Simulation summary

At the HSE06 level, a beryllium interstitial (Be_i) in Si (charge +1, spin 1/2, about D3d symmetry, nucleus: Si with 4 Si at 2.35 to 2.36 Å, 5.92 Å from the atom with the most spin, mean of 2 alike) (remark: rough, as it's sensitive to the k-mesh; the isotropic part lacks core polarization) shows a principal ²⁹Si hyperfine value (smallest in size) of -5.12 MHz, a principal ²⁹Si hyperfine value (middle in size) of -5.12 MHz and a principal ²⁹Si hyperfine value (largest in size) of -7.02 MHz.
According to HSE06, S on C's site next to interstitial O in 4H-SiC (P63mc) (4H polytype, charge +1, spin 1/2, on the quasi-cubic site of C, about C1 symmetry, nucleus: Si with 4 C at 1.81 to 1.89 Å, 1.81 Å from the atom with the most spin) (remark: this charge is never the stable one; the isotropic part lacks core polarization) has a principal ²⁹Si hyperfine value (smallest in size) of 27.9 MHz, a principal ²⁹Si hyperfine value (middle in size) of 30.4 MHz and a principal ²⁹Si hyperfine value (largest in size) of 32.4 MHz.
According to HSE06, mercury substituting for silicon (Hg_Si) in β-Si3N4 (charge 0, spin 1, about Cs symmetry, nucleus: Si with 4 N at 1.71 to 1.74 Å, 4.19 Å from the atom with the most spin, mean of 2 alike) (remark: the isotropic part lacks core polarization) has a principal ²⁹Si hyperfine value (smallest in size) of 11.4 MHz, a principal ²⁹Si hyperfine value (middle in size) of 12.1 MHz and a principal ²⁹Si hyperfine value (largest in size) of 12.5 MHz.